Simulation summary

crystal, case, functional, remark, result
O vacancy near the Al2O3/As-terminated In0.5Ga0.5As(001) interface, "2.1 Å into the amorphous Al2O3 from interface 2, the lower As-terminated (001) face of In0.5Ga0.5As against Al2O3, at a site bonded to 3 Al, Fermi level at the VBM of In0.5Ga0.5As, against O2 molecules", HSE06 hybrid DFT, one site in one model; not checked against measurements, formation energy of the defect with charge q = 0 5.74 eV
interstitial O in amorphous InGaZnO4 of low density (5.53 g/cm³), "at a site where it rests at charge 0 as a peroxide ion, with O bonded to Zn at 2.00 Å, In at 2.16 Å, and O bonded to Zn at 2.06 Å, Zn at 2.11 Å, In at 2.28 Å, Fermi level at the conduction band minimum, against ½O2", HSE06 hybrid DFT, "a learned potential made the glass; not checked against measurements, and a related check on crystals missed; one site in one model; includes a lasting rearrangement of the glass", formation energy at charge -2 -1.06 eV
RuO(OH) on Al/Ru-terminated RuAl(110), -, RPBE//rev-vdW-DF2, the same calculation in rev-vdW-DF2 missed its lab check, "E_f [reference phases: Ru(s), H2O(g), H2(g)] 0.99 eV"
NH adsorbed on the Al/Cu-terminated (101) surface of θ-CuAl2, -, rev-vdW-DF2, this method missed its lab check, formation energy with NH3(g) and H2(g) as reference states -0.68 eV
CHC(C)OH adsorbed on the Ir(100) surface, -, rev-vdW-DF2, this method missed its lab check, "formation energy taking CH4(g), H2O(g) and H2(g) as reference states 2.98 eV"
CH3CH2CHC adsorbed on the Rh(100) surface, -, r2SCAN+rVV10//rev-vdW-DF2, the same calculation in rev-vdW-DF2 missed its lab check, formation energy with CH4(g) and H2(g) as reference states 2.54 eV
C interstitial near the Al2O3/4H-SiC(0001) interface, "3.1 Å into the amorphous Al2O3 from interface 1, the Si face, (0001), of 4H-SiC against Al2O3, bonded to 1 Al + 2 O at charge +2, bonded to 4 Al at charge -4, Fermi level at the VBM of 4H-SiC, against graphite", HSE06 hybrid DFT, one site in one model; its depth differs with its charge; not checked against measurements, formation energy of the defect with charge q = +2 1.92 eV; formation energy of the defect with charge q = +1 3.02 eV
H interstitial near the amorphous HfO2/monolayer MoS2 interface, "0.5 Å into the amorphous HfO2 from interface 2, bonded to 1 O at charge +1, bonded to 1 Hf at charge -1, Fermi level at the VBM of monolayer MoS2, against H2 molecules", r2SCAN+rVV10, one site in one model; not checked against measurements, formation energy of the defect with charge q = +1 -2.27 eV; formation energy of the defect with charge q = -1 2.99 eV
C interstitial near the SiO2/4H-SiC(1-100) interface, "1.0 Å into the amorphous SiO2 from interface 1, bonded to 1 C + 1 O at charge +2, bonded to 1 O at charge -2, Fermi level at the VBM of 4H-SiC, against graphite", r2SCAN meta-GGA, one site in one model; includes a wider rearrangement of the stack; not checked against measurements, formation energy of the defect with charge q = +2 0.49 eV
SiH2CH3 adsorbed on Ru/Si-terminated CsCl-type RuSi(110) precovered with 16.5 Ru per nm², 0.97 nm² cell, optB88-vdW//rev-vdW-DF2, the same calculation in rev-vdW-DF2 missed its lab check on clean surfaces; the program warned about an electronic state, "formation energy taking CH4(g), SiH4(g) and H2(g) as reference states -1.95 eV; ΔE_ads relative to the clean surface (positive = weaker adsorption) -0.91 eV"
CH2CH2OH on chd-precovered Ru(0001) (1.9 chd/nm²), "1.59 nm² cell, chd: 1,3-cyclohexadiene", r2SCAN+rVV10//rev-vdW-DF2, the same calculation in rev-vdW-DF2 missed its lab check on clean surfaces, "formation energy taking CH4(g), H2O(g) and H2(g) as reference states 1.61 eV"
Hf(HN(CH3)2)CpN adsorbed on Hf/N-terminated HfN(100), -, r2SCAN+rVV10//rev-vdW-DF2, the same calculation in rev-vdW-DF2 missed its lab check, "reaction energy to form it from solid hafnium and gaseous CH4, NH3 and H2 5.43 eV"